Calculated properties

- α-alumina, (C(O)–Mg(Al)) defect complex, charge 0, C1 symmetry: HSE06 at r²SCAN's lattice bond length C-O (at the defect) 1.562 Å